First-principles data

crystal, system, functional, remark, triple donor level (3+/2+) above Ev [eV]
cubic Sc2O3, "Mo-for-Sc substitution (Mo_Sc), lattice site of multiplicity 8 and Wyckoff letter a, bonded to 6 O, bond lengths averaging 2.12 Å", G0W0@r²SCAN + r²SCAN relaxation energies, less sure for a partly filled d or f shell; the host's gap may be too narrow; not converged with the cell's size; not checked against measurements, 1.98